First-principles data

compound & system & functional & remark & result \\
\hline
initially bare AlN(10-10), after replacing 3.2 N per nm² by 3 Cl each & 0.93 nm² cell & r2SCAN+rVV10 & from a provisional projection & bond-averaged Cl-Al ICOHP for added Cl atoms with Al coordination number 2 -4.58 eV; ICOBI bond index of the Cl–Al bonds, averaged over added Cl with Al coordination number 2 0.51 \\
initially clean Al(110) after adsorption of 6.7 Cl atoms per nm² & 0.90 nm² surface cell & r2SCAN+rVV10 & from a provisional projection & bond-averaged Cl-Al ICOHP for added Cl atoms with Al coordination number 2 -4.03 eV; ICOBI bond index of the Cl–Al bonds, averaged over added Cl with Al coordination number 2 0.50 \\
HCl-treated amorphous Al₂O₃ (bare before treatment, 7.2 HCl/nm² adsorbed) & 1.11 nm² surface cell & r2SCAN+rVV10 & a rebuilt layer, which a real surface needn't reach; from a provisional projection; one patch of a glass that a learned potential made & bond-averaged Cl-Al ICOHP for added Cl atoms with Al coordination number 1 -7.11 eV; ICOBI bond index of the Cl–Al bonds, averaged over added Cl with Al coordination number 1 0.84 \\